With HSE06 ΔSCF on r²SCAN+rVV10 geometries, we obtain for a C atom (in C4F5; bonded to 2 C and F) of reacted hexafluorobutadiene (split into C4F5 (on Si) and F (on Si)) on (2×1)-reconstructed Si(100) surface with each dimer atom capped by one F (θ = 0.85 nm⁻²) (remark: its lab check passed, but had no case like this; other products may be lower) a BE(C 1s) relative to E_vac of the surface prior to adsorption (single-line experimental calibration) of 293.31 eV.

Calculations on Co substituting for Ti (Co_Ti) in anatase TiO₂ (charge -1, spin 2, about Cs symmetry, nucleus: Co with 6 O at 1.88 to 2.09 Å, part of the defect and with the most spin) with DD-PBE0 on HSE06 geometries yield a net spin within the atom's Voronoi cell of 3.127 electrons.

Calculations on a •N≡Ga2Al dangling bond with an added F, near the interface of Si₃N₄ on polar-face Al₀.₂₅Ga₀.₇₅N (1.0 Å into the Al₀.₂₅Ga₀.₇₅N from its (0001̄) nitrogen-face interface with Si₃N₄ (interface 2)) with HSE06 (remark: one site in one model; the passivant doesn't stay bonded at the defect; the defect moves or rebonds away from this site; its depth differs with its charge) yield a M_tot (spin) for charge state -2 of 0.00 Bohr magnetons, a closest-neighbor bond length of the F atom, to Si, charge state -2 of 1.657 Å and an intrinsic atomic orbital (IAO) partial charge of F in charge state -2 of -0.55 e.

Calculations on the dissociation of adsorbed SiCl₂CH₃ into adsorbed CH₃ and SiCl₂ on the Si-terminated Mo₅Si₃(110) surface with harmonic transition-state theory on optB88-vdW//rev-vdW-DF2 (remark: the same calculation in rev-vdW-DF2 missed its lab check on barriers) yield a decadic logarithm of the forward rate coefficient in s⁻¹ at 200 °C of -0.4, a decadic logarithm of the forward rate coefficient in s⁻¹ at 300 °C of 1.9, a decadic logarithm of the forward rate coefficient in s⁻¹ at 400 °C of 3.6 and a log10 kb (s⁻¹ per site, unit coverages) at 300 °C of 0.9.

With rev-vdW-DF2, we obtain for Zr in place of one Pd atom 1.9 Å below the Pd(100) surface (remark: this method missed its lab check on pure metals) a ΔE_sub (Zr from Zr(s), Pd to Pd(s)) of -4.22 eV and an impurity segregation energy, E(this site) − E(same site type 3.9 Å deep) of -0.26 eV.

With DD-r²SCAN, we obtain for an interstitial Mo atom (Moᵢ) in wurtzite GaN (in the lowest-lying minimum on its diffusion path) (remark: the supercell may bias an open shell's anisotropy; not checked against measurements) a lowest principal value of the defect elastic dipole, q = +3, Fermi energy at the valence-band maximum (expansion positive) of 16.1 eV, an elastic dipole tensor, middle principal component, q = +3, EF at VBM, positive if the defect expands the lattice of 28.0 eV and an elastic dipole tensor, max. principal value (q = +3, EF at VBM, > 0 for expansion) of 29.3 eV.

With r²SCAN on r²SCAN+rVV10 geometries, we obtain for reacted SiH2(NEt2)2 (split into C8H20N2Si (on O and Ru) and 2 × H (on Ru)) on Ru(0001) with a quarter monolayer of atomic oxygen adsorbed at hcp hollows in a (2×2) arrangement (θ = 0.57 nm⁻²) (remark: other products may be lower) a work function with the adsorbate present of 4.36 eV.

With HSE06, we obtain for S substituting for Se (S_Se) in rhombohedral Bi₂Se₃ (substitutional 3a site bonded to 6 Bi, mean bond length at the site 3.07 Å, atoms exchanged with the pure elemental phases) (remark: not checked against measurements) a formation energy for EF in the middle of the band gap of 0.07 eV, a most stable charge state with the Fermi level at midgap of 0.00 e and an E_f(q = 0, EF = E_VBM) of 0.07 eV.